formula  symmetry  case  theory  ΔEf [eV]
NbW2C2N  P3m1  neutral C interstitial, 24-atom cell, from the pure elements  SevenNet-l3i5 (machine-learned potential)  4.31